First-principles data

When Al(Me-amd)(C2H5)2* → Al(Me-amd)(C2H5)* + C2H5* on the Al/Ru-terminated RuAl(110) surface (Me-amd: N,N'-dimethylacetamidinate) is calculated with harmonic transition-state theory on optB88-vdW//rev-vdW-DF2 (remark: the same calculation in rev-vdW-DF2 missed its lab check on barriers), the log10 kf(200 °C) in s⁻¹ is 8.2, the log10 kf(300 °C) in s⁻¹ is 9.0, the log10 kf(400 °C) in s⁻¹ is 9.6, the log10 of the backward rate constant in site⁻¹ s⁻¹ at 300 °C and unit coverages is 4.4 and the log10 of the reaction probability per gas-surface collision at 300 °C is 0.0.
We ran ωB97M-V/SMD//B3LYP-D4 on H3PO4-mediated Mo–O bond scission in the MoO3 model cluster MoO2(OH)-OMoO2OH in water (no further explicit waters, etchant at 1 mol/L, a path on which the metal first binds the new group) (remark: this method missed its lab check; includes the metal's uptake of water; the metal may hold too few waters; forms with a further bridge, which can be much lower, were left out) and found that its G(product complex) − G(separated reactants) at 25 °C is 13.9 kJ/mol.
When an ordered monolayer of the phosphonic acid C4H11O3P (R-PO(OH)2 → RPO3H* + ½ H2, R = butyl) on adsorbate-free Re(0001) surface (3.81 molecules per nm², 1 per cell) is calculated with rev-vdW-DF2 (remark: this kind of calculation missed its lab check; such tilts were far too large), the chain tilt angle from the surface normal is 53 deg.
We ran r2SCAN meta-GGA on Nb_Mo substitutional defect in amorphous MoN (mean over sites) (remark: not checked against measurements; a learned potential made the glass; only 2 sites gave a value; sites were chosen for an easy hop of the host's atom) and found that its binding energy to a neighboring Mo vacancy (positive = attractive) is 0.24 eV and its vacancy-mechanism activation energy referenced to Mo self-diffusion, ΔEm − Eb with Eb positive for attraction is -0.55 eV.
When the reaction O-H* + InCp → O-In* + CpH (first ligand exchange) on hydroxylated wurtzite ZnO(0001) surface with a bridging OH density of 5.6 nm⁻² (1.08 nm² cell) is calculated with r2SCAN+rVV10 (remark: the polar slab has an unscreened field), the ZPE(TS) − ZPE(adsorbed state) is -0.07 eV, the ZPE(TS) − ZPE(separated reactants) is -0.04 eV and the difference in zero-point energy between the separated products and the separated reactants (products minus reactants) is -0.01 eV.
We ran r2SCAN on HSE06 geometries on the Cu_{i}–Y_{Hf} complex in monoclinic HfO2 (charge -1, spin 1/2, about C1 symmetry, nucleus: O with 1 Cu at 1.97 Å and 3 Hf at 2.12 to 2.16 Å, 1.97 Å from the atom with the most spin) (remark: this charge is never the stable one) and found that its ¹⁷O quadrupolar coupling constant CQ is -1.86 MHz and its net unpaired spin inside the atomic Voronoi polyhedron is 0.075 electrons.
When a Sb_2O≡Ga• centre near the interface of Al2O3 on Ga-terminated GaSb(001) (0.2 Å into the GaSb from interface 1, the upper cation-terminated (001) face of GaSb against Al2O3, total charge 0, reaction: Ga• + HF → Ga-F + H) is calculated with r2SCAN meta-GGA (remark: one path at one site in one model; an end point may not be fully relaxed; not checked against measurements), the ΔE_rxn (separated reactants → separated products) is 0.69 eV.
When the point defect Sr_{Ga} in monoclinic Ga2O3 (charge 0, spin 1/2, on the Ga site with 6 O at a mean 2.00 Å, about C1 symmetry, nucleus: Ga with 6 O at 1.93 to 2.09 Å, 2.09 Å from the atom with the most spin) is calculated with HSE06 hybrid DFT (remark: a lower, rearranged state exists), the net unpaired spin inside the atomic Voronoi polyhedron is -0.003 electrons, the site-projected net spin of s character (PAW sphere) is -0.002 electrons, the integrated p spin density inside the atomic PAW sphere is -0.003 electrons and the d contribution to the site's PAW-sphere spin magnetisation is 0.001 electrons.
We ran RPBE on r2SCAN geometries on Re_Ta substitutional defect in amorphous Ru50Ta50 (mean over sites) (remark: not checked against measurements; a learned potential made the glass; only 1 site gave a value; sites were chosen for an easy hop of the host's atom) and found that its energy barrier for hopping into an adjacent Ta vacancy is 1.20 eV.
We ran r2SCAN-D4//ωB97X-D3(BJ) on the reactant complex of the gas-phase ligand exchange Ti(CH3)Cl3 + SiH3N(CH3)2 → Ti(N(CH3)2)(CH3)Cl2 + SiH3Cl (singlet) (remark: not checked against measurements) and found that its relative enthalpy ΔH at 298 K (isolated reactants taken as zero) is -33.3 kJ/mol.
We ran PBEsol on r2SCAN geometries on the point defect Ag_{Hf} in HfB2 in P6/mmm (remark: not checked against measurements; may not be converged with the cell's size) and found that its heat of solution of silver (references: bulk Ag and bulk Hf) is 6.02 eV.
When Ir diffusion by exchange with a vacancy in TiSi2 in Fddd (on Ti's site, paired with a vacancy of Ti, axes a < b < c) is calculated with optB86b-vdW on r2SCAN geometries (remark: not checked against measurements), the impurity–vacancy binding energy (positive if attractive) is 0.44 eV.
We ran r2SCAN+rVV10 on a bilayer of GaSe-type Ga2SSe (S-Ga-Ga-Se from the bottom) on H-MoTe2 in AbA BccB stacking (sites lettered from the bottom, anions in capitals, strained to a common lattice) (remark: not checked against measurements) and found that its Ev(K) vs. top-surface vacuum level is -4.946 eV, its VBM weight on layer 1 from the bottom is 100 %, its VBM weight on layer 2 from the bottom is 0.00 %, its vacuum-aligned CBM at K (top-side vacuum reference) is -3.902 eV, its CBM weight on layer 1 from the bottom is 100 % and its CBM weight on layer 2 from the bottom is 0.00 %.
When the band of the wag of CH2 bonded to C and N (mixed with the twist of CH2 bonded to C and N; 2 modes per cell) at the reacting site after the step O-SiMe3* + SiH2(NEt2)2 → O-SiH2(NEt2)* + SiMe3(NEt2) (earlier: SiMe3(NMe2) binds at O-H and loses NMe2 as HNMe2) on low-cristobalite SiO2(101) (single-silanol coverage: 4.9 nm⁻²) (1.6 nm² cell) is calculated with r2SCAN+rVV10 (remark: such values missed their lab check in r2SCAN+rVV10; the product may have lower forms), the intensity-weighted ⟨ν̃_harm⟩ is 1365 cm-1.
When the removal of one surface atom as SiBr(g) on 4H-SiC(0001) with a full H monolayer on the surface Si atoms, after 6.1 nm⁻² of the H have been replaced by Br (0.98 nm² cell) is calculated with HSE06//r2SCAN+rVV10 (remark: not checked against measurements; an upper bound; on the hexagonally stacked one of this polytype's two terraces), the ΔE_removal at the most favorable site found, with any ligands drawn from the surface is 8.64 eV.
We ran r2SCAN meta-GGA on interfacial Bi in the Mo(110)/SiO2(0001) coincidence interface (crystalline SiO2, α-quartz structure, O-terminated) (substituting on the most compressed Mo site, one solute atom per 1.19 nm², matched at 17:6 surface cells, rotated by 4.7°, SiO2 strained by -0.9% and -4.3%) (remark: not checked against measurements; an idealized interface, with no sites tried inside the SiO2; the partner has distorted) and found that its energy of the segregated solute minus that of the solute on a substitutional site in bulk Mo is -0.88 eV.
We ran r2SCAN meta-GGA on layered hexagonal (held flat) AlN with Sr on 8.33% of the cation sites and Si on 8.33% of the cation sites (stress-free, one quasi-random Al40Sr4Si4N48 cell) (remark: not checked against measurements) and found that its a lattice parameter is 3.366 Å and its unit-cell edge c is 4.259 Å.
When C on N's site next to a vacancy of N in BN in F-43m (charge -1, spin 1/2, about Cs symmetry) is calculated with DD-PBE0 on HSE06 geometries, the total net spin on boron atoms is 0.85 electrons, the total net spin on carbon atoms is 0.00 electrons and the total net spin on nitrogen atoms is 0.15 electrons.
We ran HSE06 hybrid DFT on the Ga_{Zr}–Cl_{O} complex in monoclinic ZrO2 (charge -1, spin 1/2, on the O site with 3 Zr at a mean 2.09 Å, about C1 symmetry, nucleus: Zr with 7 O at 2.07 to 2.27 Å, 3.18 Å from the atom with the most spin) (remark: not checked against measurements; this charge is never the stable one) and found that its CQ(⁹¹Zr) is -11.8 MHz and its asymmetry of the EFG tensor is 0.52.
We ran RPBE on Pd diffusion along the coincident-site Cu(111)/Si3N4(0001) heterointerface (β-Si3N4) (matched at 9:1 surface cells, rotated by 0°, Si3N4 strained by -0.3% and -0.3%) (remark: the same calculation in r2SCAN missed its lab check; an idealized interface) and found that its activation energy Q for diffusion parallel to [-101], incl. any defect formation is 1.65 eV and its activation energy Q for diffusion parallel to [1-21], incl. any defect formation is 1.65 eV.
When the reaction TaH2(NH3)Cp2* → TaH(NH3)Cp2* + H* on N-terminated ε-TaN(10-11) is calculated with harmonic transition-state theory on optB88-vdW//rev-vdW-DF2 (remark: the same calculation in rev-vdW-DF2 missed its lab check on barriers; an adsorbate's ring lies on the surface, and has nearly left its metal), the log10 kf(200 °C) in s⁻¹ is 8.1, the log10 kf(300 °C) in s⁻¹ is 9.0, the log10 kf(400 °C) in s⁻¹ is 9.6 and the log10 of the backward rate constant in site⁻¹ s⁻¹ at 300 °C and unit coverages is 5.1.
When dissociation of adsorbed SiH3N(CH3)2 into adsorbed N(CH3)2 and SiH3 on the Si-terminated (112) surface of tetragonal WSi2 carrying 12.9 O atoms per nm² (1.24 nm² cell) is calculated with RPBE//rev-vdW-DF2 (remark: the surface itself rearranges; may include a further rebuilding of the surface), the intrinsic activation energy of the surface step, from the adsorbed reactant is 1.87 eV and the transition-state level on the energy profile, with the gas-phase reactant as zero is 1.73 eV.
We ran harmonic transition-state theory on RPBE//rev-vdW-DF2 on the reaction MoO2(CH3)I* + H* → MoO2I* + CH4* on the Mo(111) surface and found that its common logarithm of the rate constant of the forward reaction in s⁻¹ per site, at 200 °C and unit coverages is 5.4, its common logarithm of the rate constant of the forward reaction in s⁻¹ per site, at 300 °C and unit coverages is 6.9 and its common logarithm of the rate constant of the forward reaction in s⁻¹ per site, at 400 °C and unit coverages is 7.9.
When the point defect Pd_{Nb} in ferroelectric LiNbO3 is calculated with r2SCAN with HSE06 band edges (remark: less sure for a partly filled d or f shell; the host's gap is unsure), the trap level Et − Ev (3−/4−) is 4.42 eV and the trap depth Ec − Et (3−/4−) is 0.61 eV.